Calculated properties

A Pt-for-Ga substitution in InGaZnO₄ (#10) (ordered cations, spin moment of 1 μB in the +2 charge state and 0 μB in the +1 charge state) was studied in DD-r2SCAN, where its mass-weighted displacement ΔQ between charge states +2 and +1 equals 2.97 amu^½ Å and its maximum ionic displacement between the +2 and +1 charge states equals 0.13 Å.

The Mo interstitial in monoclinic HfO₂ (total magnetic moment 0 μB for q = +6 and 1 μB for q = +5) was studied in HSE06 (remark: an unsure charge correction), where its mass-weighted displacement ΔQ between charge states +6 and +5 equals 2.17 amu^½ Å and its maximum ionic displacement between the +6 and +5 charge states equals 0.10 Å.

Within HSE06, S on Si's site in 4H-SiC (P63mc) (on the quasi-cubic site of Si, net spin 1 μB at charge -1 and 0 μB at charge -2) is found to have a mass-weighted displacement ΔQ between charge states -1 and -2 of 1.28 amu^½ Å and a maximum ionic displacement between the -1 and -2 charge states of 0.27 Å.

Within HISS, substitutional Se in diamond cubic Si (total magnetic moment 0 μB for q = +2 and 1 μB for q = +1) is found to have a mass-weighted displacement ΔQ between charge states +2 and +1 of 0.41 amu^½ Å and a maximum ionic displacement between the +2 and +1 charge states of 0.02 Å.

A Se-for-O substitution in alpha-quartz SiO₂ (#154) (total magnetic moment 1 μB for q = +1 and 0 μB for q = 0) was studied in r2SCAN, where its mass-weighted displacement ΔQ between charge states +1 and 0 equals 1.77 amu^½ Å and its maximum ionic displacement between the +1 and 0 charge states equals 0.13 Å.

A Ga-for-Hf substitution in ordered Hf₀.₅Zr₀.₅O₂ (#7) (total magnetization (μB): 2 for q = +1, 1 for q = 0, metastable minimum for q = 0) was studied in DD-r2SCAN (remark: the same atoms are lower as another defect), where its mass-weighted displacement ΔQ between charge states +1 and 0 equals 3.42 amu^½ Å and its maximum ionic displacement between the +1 and 0 charge states equals 0.24 Å.

Within HSE06, H_i near the SiO₂/GaN interfaces (polar faces of GaN) (3.4 Å from interface 2 into the amorphous SiO₂ layer, N-polar GaN(000-1) in contact with a-SiO₂, +1 charge state bonded to 1 O, -1 charge state bonded to 1 Ga) (remark: one site in one model; includes a wider rearrangement of the stack; this method missed its lab check; includes rebonding) is found to have a mass-weighted displacement ΔQ between charge states +1 and -1 of 15.6 amu^½ Å.

Within HSE06, an N vacancy near the pseudomorphic Al₀.₂₅Ga₀.₇₅N/GaN(0001) interface (1.6 Å into the Al0.25Ga0.75N from interface 2, the N face, (000-1), of GaN against Al0.25Ga0.75N, at a site bonded to 1 Al + 3 Ga) (remark: one site in one model; this method missed its lab check) is found to have a mass-weighted displacement ΔQ between charge states +3 and +1 of 7.6 amu^½ Å.

Within r2SCAN, a defect pair of a Cd-for-Ga substitution and a N vacancy defect in wurtzite GaN (#186) (total magnetic moment 0 μB for q = +2 and 1 μB for q = +1) (remark: one charge is never the lowest (negative U)) is found to have a mass-weighted displacement ΔQ between charge states +2 and +1 of 4.61 amu^½ Å and a maximum ionic displacement between the +2 and +1 charge states of 0.31 Å.

Within HSE06, the H interstitial in α-Al₂O₃ (total magnetic moment 1 μB for q = 0 and 0 μB for q = -1) (remark: one charge is never the lowest (negative U)) is found to have a mass-weighted displacement ΔQ between charge states 0 and -1 of 2.53 amu^½ Å and a maximum ionic displacement between the 0 and -1 charge states of 0.28 Å.

A Ge-for-Si substitution in β-Si₃N₄ (#176) (total magnetic moment 1 μB for q = -1 and 0 μB for q = -2) was studied in r2SCAN (remark: one charge is never the lowest (negative U); it has rearranged away from the named sites), where its mass-weighted displacement ΔQ between charge states -1 and -2 equals 13.95 amu^½ Å and its maximum ionic displacement between the -1 and -2 charge states equals 1.58 Å.

Within DD-r2SCAN, interstitial H in wurtzite AlN (P63mc) (net spin 0 μB at charge +1 and 1 μB at charge 0, in a metastable form at charge 0) (remark: one charge is never the lowest (negative U)) is found to have a mass-weighted displacement ΔQ between charge states +1 and 0 of 2.63 amu^½ Å and a maximum ionic displacement between the +1 and 0 charge states of 0.37 Å.